HSE06 on r2SCAN geometries gives an O atom (bonded to 2 In and 1 Ga at 1.87 to 2.13 Å) in amorphous InGaZnO4 of low density (5.24 g/cm³) (defect-free, quenched sample 7) (remark: such values missed their lab check; a learned potential made the glass) a ¹⁷O quadrupole coupling C_Q (eQV_zz/h) of 3.67 MHz.
r2SCAN with semicore states predicts that an O atom (bonded to 3 Ga at 1.86 to 1.89 Å) (the lower in coupling of 2 such) in amorphous In-Ga-Zn oxide (In:Ga:Zn = 1:3:2) (defect-free, quenched sample 4) (remark: such values missed their lab check; a learned potential made the glass) has a ¹⁷O quadrupole coupling C_Q (eQV_zz/h) of 6.01 MHz.
LAK on r2SCAN geometries predicts that an O atom (neighbours Ga at 1.84 Å (which has 4 O), Ga at 1.90 Å (5 O), Ga at 1.91 Å (5 O); 3.94 Å from the defect) at an O vacancy holding two H (charge 0; as two H on metals; the missing O was bonded to 3 Ga; nearest metals Ga at 1.7 Å, Ga at 1.9 Å, Ga at 2.1 Å, Ga at 2.9 Å and Ga at 3.2 Å) in Ga₂O₃ in the amorphous phase (remark: such values missed their lab check; a learned potential made the glass) has a ¹⁷O quadrupole coupling C_Q (eQV_zz/h) of 5.52 MHz and an EFG asymmetry parameter η of 0.79.
LAK on r2SCAN geometries gives an O atom (bonded to 1 In, 1 Ga and 2 Zn at 1.91 to 2.21 Å) in In-Ga-Zn oxide (amorphous, 1:1:2 metal atomic ratio) (no defects, quench #1) (remark: such values missed their lab check; a learned potential made the glass; the sign means little, as η is near 1) a ¹⁷O quadrupole coupling C_Q (eQV_zz/h) of -1.91 MHz.
HSE06 on r2SCAN geometries gives an O atom (bonded to 4 Zn; 3.66 Å from the defect) at an O vacancy (charge 0; the missing O was bonded to 1 In, 1 Ga and 1 Zn; nearest metals In at 1.9 Å, Zn at 2.0 Å, Ga at 2.0 Å, Zn at 3.2 Å and Zn at 3.3 Å) in In-Ga-Zn oxide (amorphous, 1:1:4 metal atomic ratio) (remark: such values missed their lab check; a learned potential made the glass; it may ionize in a larger cell) a ¹⁷O quadrupole coupling C_Q (eQV_zz/h) of 2.35 MHz.
LAK on r2SCAN geometries gives an O atom (bonded to 3 In and 1 Zn; 2.86 Å from the defect) at an O vacancy holding one H (charge -1; as H on metal; the missing O was bonded to 2 In and 1 Ga; nearest metals In at 1.7 Å, In at 1.8 Å, In at 2.1 Å, In at 3.0 Å and In at 3.6 Å) in In-Ga-Zn oxide (amorphous, 4:1:1 metal atomic ratio) (remark: such values missed their lab check; a learned potential made the glass; it may ionize in a larger cell; metals trap two of the electrons, and in HSE06 such forms are almost never as stable as charge +1) a ¹⁷O quadrupole coupling C_Q (eQV_zz/h) of 2.84 MHz.
HSE06 on r2SCAN geometries gives an O atom (bonded to 1 In, 1 Ga and 1 Zn; to 1 In, 1 Ga and 2 Zn without the defect; 1.62 Å from the defect) at interstitial H (charge -1; as a hydroxyl; nearest metals Zn at 2.4 Å, Zn at 2.4 Å, Zn at 2.6 Å, Ga at 2.7 Å and Ga at 2.8 Å) in In-Ga-Zn oxide (amorphous, 1:3:6 metal atomic ratio) (remark: such values missed their lab check; a learned potential made the glass; metals trap two of the electrons, and in HSE06 such forms are almost never as stable as charge +1; includes a lasting rearrangement of the glass; the sign means little, as η is near 1) a ¹⁷O quadrupole coupling C_Q (eQV_zz/h) of 4.05 MHz.
r2SCAN predicts that an O atom (bonded to 2 In, 1 Ga and 1 Zn; 3.86 Å from the defect) at interstitial H (charge -1; as a hydroxyl; nearest metals In at 2.6 Å, In at 2.7 Å, Zn at 2.8 Å, Ga at 2.8 Å and Zn at 3.2 Å) in In-Ga-Zn oxide (amorphous, 2:1:1 metal atomic ratio) (remark: such values missed their lab check; a learned potential made the glass; it may ionize in a larger cell; metals trap two of the electrons, and in HSE06 such forms are almost never as stable as charge +1; the sign means little, as η is near 1) has a ¹⁷O quadrupole coupling C_Q (eQV_zz/h) of -2.29 MHz and an EFG asymmetry parameter η of 0.91.
HSE06 on r2SCAN geometries gives an O atom (of a hydroxyl; neighbours Ga at 1.92 Å (which has 5 O), In at 2.29 Å (6 O), In at 2.43 Å (5 O); H at 1.004 Å; 1.0 Å from the defect) at interstitial H (charge -1; as a hydroxyl; nearest metals Ga at 2.4 Å, Zn at 2.6 Å, Zn at 2.6 Å, In at 2.8 Å and Ga at 2.9 Å) in In-Ga-Zn oxide (amorphous, 2:2:1 metal atomic ratio) (remark: such values missed their lab check; a learned potential made the glass; it may ionize in a larger cell; metals trap two of the electrons, and in HSE06 such forms are almost never as stable as charge +1; the sign means little, as η is near 1) a ¹⁷O quadrupole coupling C_Q (eQV_zz/h) of -4.05 MHz and an EFG asymmetry parameter η of 0.97.
r2SCAN with semicore states predicts that an O atom (bonded to 3 In at 2.03 to 2.09 Å) in amorphous In-Ga-Zn oxide (In:Ga:Zn = 5:1:6) (defect-free, quenched sample 4) (remark: such values missed their lab check; a learned potential made the glass) has a ¹⁷O quadrupole coupling C_Q (eQV_zz/h) of 3.46 MHz.
HSE06 on r2SCAN geometries predicts that an O atom (bonded to 2 In and 1 Zn; 3.03 Å from the defect) at an O vacancy (charge 0; the missing O was bonded to 1 In, 1 Ga and 1 Zn; nearest metals Ga at 1.6 Å, Zn at 1.7 Å, In at 2.3 Å, In at 3.0 Å and Zn at 3.1 Å) in amorphous In-Ga-Zn oxide (In:Ga:Zn = 4:2:3) (remark: such values missed their lab check; a learned potential made the glass) has a ¹⁷O quadrupole coupling C_Q (eQV_zz/h) of 5.39 MHz.